Calculated properties

- Li3Ag3Sn [R3m, #160], (0001) facet: r²SCAN+rVV10 surface formation energy 0.8 J/m2
- GdV2O4 [Imma]: hybrid DFT (HSE06) magnetization M 1.0 Bohr magnetons per atom
- Li6Cu7 [R-3m, #166]: DFT (r2SCAN) B_0 60 GPa
- Ba7NiTa16O48 [Cm]: B3LYP D_calc 6.80 g/cc, E_compound − E_competing phases 30 meV/atom